First-principles data

* reaction Ir(acac)3* → Ir(CH3C(O)CC(CH3)O)(acac)2* + H* on Ir(211) precovered with 5.5 CO per nm², 1.82 nm² cell, acac: acetylacetonate: harmonic transition-state theory on r²SCAN+rVV10//rev-vdW-DF2 (remark: the same calculation in rev-vdW-DF2 missed its lab check on clean surfaces' barriers; may be too fast, as any rise to the separated fragments isn't counted) base-10 logarithm of the forward reaction rate constant in s⁻¹ at 200 °C 10.6, base-10 logarithm of the forward reaction rate constant in s⁻¹ at 300 °C 11.1, base-10 logarithm of the forward reaction rate constant in s⁻¹ at 400 °C 11.4
* surface dissociation step Hf(NH2)F3* + * → Hf(NH)F3* + H* on Hf/N-terminated HfN(100): harmonic transition-state theory on optB88-vdW//rev-vdW-DF2 (remark: the same calculation in rev-vdW-DF2 missed its lab check on barriers; the barrier may be too low, as DFT didn't follow the whole path) base-10 logarithm of the forward reaction rate constant in s⁻¹ at 200 °C 4.2, base-10 logarithm of the forward reaction rate constant in s⁻¹ at 300 °C 5.8, base-10 logarithm of the forward reaction rate constant in s⁻¹ at 400 °C 7.0, log10(k_rev/s⁻¹) at 300 °C, per site at unit coverages 0.2
* formation of RhF2* and F* from RhF3* on the Al/Rh-terminated RhAl(110) slab with Cl preadsorbed at an areal density of 3.0 nm⁻², in-plane cell area 1.01 nm²: harmonic transition-state theory on r²SCAN+rVV10//rev-vdW-DF2 (remark: the same calculation in rev-vdW-DF2 missed its lab check on clean surfaces' barriers; the saddle has no imaginary mode on a rigid slab; the saddle is mainly another motion than the bond's breaking; further bonds break past the saddle) base-10 logarithm of the forward reaction rate constant in s⁻¹ at 200 °C 10.1, base-10 logarithm of the forward reaction rate constant in s⁻¹ at 300 °C 10.8, base-10 logarithm of the forward reaction rate constant in s⁻¹ at 400 °C 11.3, log10(k_rev/s⁻¹) at 300 °C, per site at unit coverages 6.5
* bond cleavage in adsorbed SiH3CH3 yielding SiH2CH3* + H* on the Mo/Si termination of tetragonal MoSi2(110): harmonic transition-state theory on RPBE//rev-vdW-DF2 (remark: an earlier saddle may be higher) base-10 logarithm of the forward reaction rate constant in s⁻¹ at 200 °C 12.6, base-10 logarithm of the forward reaction rate constant in s⁻¹ at 300 °C 12.7, base-10 logarithm of the forward reaction rate constant in s⁻¹ at 400 °C 12.7, log10(k_rev/s⁻¹) at 300 °C, per site at unit coverages 12.5, base-10 logarithm of the reactive sticking coefficient at 300 °C 0.0
* reaction Ti(N(CH3)2)2Cl2* → Ti(CH3NCH2)(N(CH3)2)Cl2* + H* on Si-terminated C54-TiSi2(111) precovered with 5.1 I per nm², in-plane cell area 1.36 nm²: harmonic transition-state theory on RPBE//rev-vdW-DF2 (remark: may be too fast, as any rise to the separated fragments isn't counted; the reactant is unbound in this method, so this means little) base-10 logarithm of the forward reaction rate constant in s⁻¹ at 200 °C 0.7, base-10 logarithm of the forward reaction rate constant in s⁻¹ at 300 °C 2.7, base-10 logarithm of the forward reaction rate constant in s⁻¹ at 400 °C 4.1
* elementary step AlH(CH3)* → AlH* + CH3* on the Al-terminated D0₂₃-ZrAl3(110) slab: harmonic transition-state theory on RPBE//rev-vdW-DF2 base-10 logarithm of the forward reaction rate constant in s⁻¹ at 200 °C 5.9, base-10 logarithm of the forward reaction rate constant in s⁻¹ at 300 °C 7.1, base-10 logarithm of the forward reaction rate constant in s⁻¹ at 400 °C 7.9, log10(k_rev/s⁻¹) at 300 °C, per site at unit coverages 10.1
* reaction Cu(hfac)(cod)* + H* → Cu(cod)* + Hhfac* on Al/Cu-terminated η2-CuAl(001) (axes b < c < a), Hhfac: hexafluoroacetylacetone (enol), cod: 1,5-cyclooctadiene, hfac: hexafluoroacetylacetonate: harmonic transition-state theory on rev-vdW-DF2 (remark: this method missed its lab check on barriers; an adsorbed state has a lower form, perhaps behind a barrier; a lower path, on which other bonds change too, may exist; the path's real top is probably higher; probably too high; only an estimate, as no saddle converged) log10(k_f/s⁻¹) at 200 °C, per site at unit coverages -0.3, log10(k_f/s⁻¹) at 300 °C, per site at unit coverages 2.3, log10(k_f/s⁻¹) at 400 °C, per site at unit coverages 4.1
* the reaction Sc(MeCp)3* → Sc(cyclo[C(CH2)CHCHCHCH])(MeCp)2* + H* on Al/Sc-terminated Al3Sc(111) precovered with 15.3 Al per nm², 2.03 nm² cell: harmonic transition-state theory on optB88-vdW//rev-vdW-DF2 (remark: the same calculation in rev-vdW-DF2 missed its lab check on clean surfaces' barriers; the surface itself rearranges; may be too fast, as any rise to the separated fragments isn't counted) base-10 logarithm of the forward reaction rate constant in s⁻¹ at 200 °C 2.8, base-10 logarithm of the forward reaction rate constant in s⁻¹ at 300 °C 4.5, base-10 logarithm of the forward reaction rate constant in s⁻¹ at 400 °C 5.7, base-10 logarithm of the reactive sticking coefficient at 300 °C -0.3
* surface dissociation step CHN(CH)CH2CHN* + * → CHN(CH)CHCHN* + H* on Co/Si-terminated CoSi2(110): harmonic transition-state theory on r²SCAN+rVV10//rev-vdW-DF2 (remark: the same calculation in rev-vdW-DF2 missed its lab check on barriers) base-10 logarithm of the forward reaction rate constant in s⁻¹ at 200 °C 4.4, base-10 logarithm of the forward reaction rate constant in s⁻¹ at 300 °C 5.9, base-10 logarithm of the forward reaction rate constant in s⁻¹ at 400 °C 7.1, log10(k_rev/s⁻¹) at 300 °C, per site at unit coverages 3.3
* Al(acac)(CH3)* → Al(CH3)* + acac* step on the aluminum-terminated NiAl(100) surface, acac: acetylacetonate: harmonic transition-state theory on rev-vdW-DF2 (remark: this method missed its lab check on barriers) base-10 logarithm of the forward reaction rate constant in s⁻¹ at 200 °C 3.3, base-10 logarithm of the forward reaction rate constant in s⁻¹ at 300 °C 5.2, base-10 logarithm of the forward reaction rate constant in s⁻¹ at 400 °C 6.5, log10(k_rev/s⁻¹) at 300 °C, per site at unit coverages 5.1
* reaction Ru(Me-amd)2(CO)2* → Ru(CH3NC(CH3)NCH2)(Me-amd)(CO)2* + H* on Ru(0001) precovered with 5.0 H per nm², 1.59 nm² cell, Me-amd: N,N'-dimethylacetamidinate: harmonic transition-state theory on rev-vdW-DF2 (remark: this method missed its lab check on clean surfaces' barriers; the search may have missed a lower arrangement of the layer; may be too fast, as any rise to the separated fragments isn't counted) base-10 logarithm of the forward reaction rate constant in s⁻¹ at 200 °C 9.8, base-10 logarithm of the forward reaction rate constant in s⁻¹ at 300 °C 10.4, base-10 logarithm of the forward reaction rate constant in s⁻¹ at 400 °C 10.9
* CH3N(CH2)CH2* dissociating to CH3NCH2* + CH2* on Al/Cu-terminated θ-CuAl2 (101): harmonic transition-state theory on optB88-vdW//rev-vdW-DF2 (remark: the same calculation in rev-vdW-DF2 missed its lab check on barriers) base-10 logarithm of the forward reaction rate constant in s⁻¹ at 200 °C 2.8, base-10 logarithm of the forward reaction rate constant in s⁻¹ at 300 °C 4.7, base-10 logarithm of the forward reaction rate constant in s⁻¹ at 400 °C 6.1, log10(k_rev/s⁻¹) at 300 °C, per site at unit coverages 0.3
* reaction Pt(CH3)3(Cp)* → Pt(CH2)(CH3)2(Cp)* + H* on Si-terminated PtSi(011) (axes b < a < c) precovered with 3.8 CH3 per nm², in-plane cell area 1.58 nm²: harmonic transition-state theory on optB88-vdW//rev-vdW-DF2 (remark: the same calculation in rev-vdW-DF2 missed its lab check on clean surfaces' barriers; may be too fast, as any rise to the separated fragments isn't counted) base-10 logarithm of the forward reaction rate constant in s⁻¹ at 200 °C -8.3, base-10 logarithm of the forward reaction rate constant in s⁻¹ at 300 °C -4.4, base-10 logarithm of the forward reaction rate constant in s⁻¹ at 400 °C -1.6, log10 of the reactive sticking coefficient at 300 °C, neglecting site blocking by the layer -9.0
* decomposition of O3* into O2* and O* over Rh(211) with MeCp preadsorbed at 1.7 × 10¹⁴ cm⁻², in-plane cell area 1.78 nm²: harmonic transition-state theory on RPBE//rev-vdW-DF2 (remark: an adsorbed state may be short-lived; it may split as it lands; the layer has a lower arrangement that the search missed; no saddle was found on the path) base-10 logarithm of the forward reaction rate constant in s⁻¹ at 200 °C 10.0, base-10 logarithm of the forward reaction rate constant in s⁻¹ at 300 °C 10.6, base-10 logarithm of the forward reaction rate constant in s⁻¹ at 400 °C 11.1
* dissociation of adsorbed SiH2Br2 into adsorbed SiHBr2 and H on W(110): harmonic transition-state theory on optB88-vdW//rev-vdW-DF2 (remark: the same calculation in rev-vdW-DF2 missed its lab check on barriers; it probably has a faster way to split; the saddle is mainly another motion than the bond's breaking; further bonds break past the saddle) base-10 logarithm of the forward reaction rate constant in s⁻¹ at 200 °C 11.8, base-10 logarithm of the forward reaction rate constant in s⁻¹ at 300 °C 12.0, base-10 logarithm of the forward reaction rate constant in s⁻¹ at 400 °C 12.1, log10(k_rev/s⁻¹) at 300 °C, per site at unit coverages 8.8, base-10 logarithm of the reactive sticking coefficient at 300 °C 0.0
* ruthenium–ligand bond scission Ru(CH3C(CH)C(CH2)CH3)* → Ru* + CH3C(CH)C(CH2)CH3* on Al/Ru-terminated RuAl(110): harmonic transition-state theory on r²SCAN+rVV10//rev-vdW-DF2 (remark: the same calculation in rev-vdW-DF2 missed its lab check on barriers; the slab's lower magnetic state isn't used) base-10 logarithm of the forward reaction rate constant in s⁻¹ at 200 °C 5.7, base-10 logarithm of the forward reaction rate constant in s⁻¹ at 300 °C 7.0, base-10 logarithm of the forward reaction rate constant in s⁻¹ at 400 °C 7.9, log10(k_rev/s⁻¹) at 300 °C, per site at unit coverages 8.3
* conversion of adsorbed AlI2 and adsorbed NiCl2 into adsorbed AlClI2 and adsorbed NiCl on Al-terminated Ni2Al3(10-11): harmonic transition-state theory on optB88-vdW//rev-vdW-DF2 (remark: the same calculation in rev-vdW-DF2 missed its lab check on barriers; close to its periodic image, so may depend on the cell's size; the barrier may be far too high, as the top wasn't joined to the reactant; no saddle, as the path falls straight to the products) log10(k_f/s⁻¹) at 200 °C, per site at unit coverages 6.4, log10(k_f/s⁻¹) at 300 °C, per site at unit coverages 7.4, log10(k_f/s⁻¹) at 400 °C, per site at unit coverages 8.1, log10(k_rev/s⁻¹) at 300 °C, per site at unit coverages 4.6
* surface reaction Nb(CH3)3Cl2(a) → Nb(CH3)2Cl2(a) + CH3(a) on Si-terminated NbSi2(10-12) with H preadsorbed at 9.8 atoms nm⁻², in-plane cell area 1.53 nm²: harmonic transition-state theory on rev-vdW-DF2 (remark: this method missed its lab check on clean surfaces' barriers; the layer rearranges into a higher form than its reference, and a lower one may exist; may be too fast, as any rise to the separated fragments isn't counted) base-10 logarithm of the forward reaction rate constant in s⁻¹ at 200 °C 11.4, base-10 logarithm of the forward reaction rate constant in s⁻¹ at 300 °C 11.7, base-10 logarithm of the forward reaction rate constant in s⁻¹ at 400 °C 12.0, log10 of the reactive sticking coefficient at 300 °C, neglecting site blocking by the layer -1.1
* reaction Si2H6* → 2 SiH3* on Ni/Si-terminated NiSi(010) (axes b < a < c): harmonic transition-state theory on r²SCAN+rVV10//rev-vdW-DF2 (remark: the same calculation in rev-vdW-DF2 missed its lab check on barriers; an adsorbate has partly split) base-10 logarithm of the forward reaction rate constant in s⁻¹ at 200 °C 8.5, base-10 logarithm of the forward reaction rate constant in s⁻¹ at 300 °C 9.3, base-10 logarithm of the forward reaction rate constant in s⁻¹ at 400 °C 9.8
* Si3H8* scission to SiH3SiH2SiH2* + H* on Si-terminated IrSi (011) (axis convention b < a < c) precovered by 7.6 Si nm⁻², in-plane cell area 1.57 nm²: harmonic transition-state theory on optB88-vdW//rev-vdW-DF2 (remark: the same calculation in rev-vdW-DF2 missed its lab check on clean surfaces' barriers) base-10 logarithm of the forward reaction rate constant in s⁻¹ at 200 °C 7.2, base-10 logarithm of the forward reaction rate constant in s⁻¹ at 300 °C 8.0, base-10 logarithm of the forward reaction rate constant in s⁻¹ at 400 °C 8.6, log10(k_rev/s⁻¹) at 300 °C, per site at unit coverages 0.1, base-10 logarithm of the reactive sticking coefficient at 300 °C -3.1
* reaction TaH2Cp2* → TaH2(Cp)* + (Cp)* on N-terminated ε-TaN(10-11): harmonic transition-state theory on rev-vdW-DF2 (remark: this method missed its lab check on barriers; an adsorbate's ring lies on the surface, and has nearly left its metal) base-10 logarithm of the forward reaction rate constant in s⁻¹ at 200 °C 8.8, base-10 logarithm of the forward reaction rate constant in s⁻¹ at 300 °C 9.6, base-10 logarithm of the forward reaction rate constant in s⁻¹ at 400 °C 10.2
* elementary step SiH3CH3* → SiH2CH3* + H* on the Si termination of tetragonal WSi2(112) at 18.5 nm⁻² W precoverage, in-plane cell area 1.24 nm²: harmonic transition-state theory on optB88-vdW//rev-vdW-DF2 (remark: the same calculation in rev-vdW-DF2 missed its lab check on clean surfaces' barriers; an adsorbed state may be short-lived; it may split as it lands; the barrier may be far too high, as the path may not begin at the reactant's lowest pose; the layer is metastable; the barrier may be far too high, as the top wasn't joined to the reactant; no saddle, as the path falls straight to the products) base-10 logarithm of the forward reaction rate constant in s⁻¹ at 200 °C 7.0, base-10 logarithm of the forward reaction rate constant in s⁻¹ at 300 °C 8.0, base-10 logarithm of the forward reaction rate constant in s⁻¹ at 400 °C 8.7
* N2H4* → 2 NH2* on PF3-precovered Mo(110) (3.6 PF3/nm²), in-plane cell area 1.12 nm²: harmonic transition-state theory on r²SCAN+rVV10//rev-vdW-DF2 (remark: the same calculation in rev-vdW-DF2 missed its lab check on clean surfaces' barriers) base-10 logarithm of the forward reaction rate constant in s⁻¹ at 200 °C 7.9, base-10 logarithm of the forward reaction rate constant in s⁻¹ at 300 °C 8.9, base-10 logarithm of the forward reaction rate constant in s⁻¹ at 400 °C 9.6, log10(k_rev/s⁻¹) at 300 °C, per site at unit coverages -11.9
* dissociation of adsorbed SiH2Cl2 into adsorbed SiHCl2 and H on the F-covered, Si-terminated TaSi2(10-12) surface (15.7 F nm⁻²), in-plane cell area 1.53 nm²: harmonic transition-state theory on r²SCAN+rVV10//rev-vdW-DF2 (remark: the same calculation in rev-vdW-DF2 missed its lab check on clean surfaces' barriers; the surface itself rearranges; the layer rearranges into a lower form than its reference; it may split as it lands; the layer has a lower arrangement that the search missed; counts from the reactant's rearranged layer; the search may have missed a lower arrangement of the layer; may include a further rebuilding of the surface) base-10 logarithm of the forward reaction rate constant in s⁻¹ at 200 °C -6.9, base-10 logarithm of the forward reaction rate constant in s⁻¹ at 300 °C -3.6, base-10 logarithm of the forward reaction rate constant in s⁻¹ at 400 °C -1.3